DFT results

Formula	Symmetry	experiment	Theory	one-third of the trace of the electron mobility tensor at 300 K [cm²/(V s)]	Electron mobility along the stress direction at 300 K [cm²/(V s)]	Electron mobility μe at 300 K averaged over directions normal to the stress axis [cm²/(V s)]	Isotropically averaged hole mobility (T = 300 K) [cm²/(V s)]	μh along the stress axis at 300 K [cm²/(V s)]	Average μh normal to the stress axis at 300 K [cm²/(V s)]
orthorhombic ordered Ga0.75Al0.25N	Amm2, #38	Ga0.75Al0.25N (alloy, amorphous): electron mobility 63.1 cm²/(V s) (film, 4.6e+10 carriers per cm³, Hall mobility, undoped, pulsed laser deposited)	PBEsol on HSE06 bands with spin–orbit coupling	1597	1558	1617	75.21	67.83	78.90